At the hybrid DFT (HSE06) level, monoclinic TiZrMg2O6 (P21/c) (remark: doubtful: the cell and its end members may not have kept one structure) shows a ΔH_mix relative to MgTiO3 (Pnma) and MgZrO3 (Pnma) of 13.11 meV atom⁻¹.

According to DFT-PBEsol, triclinic TiZr3Mg4O12 (P-1) (remark: doubtful: the cell and its end members may not have kept one structure) has a ΔH_mix relative to MgTiO3 (Pnma) and MgZrO3 (Pnma) of 9.385 meV atom⁻¹.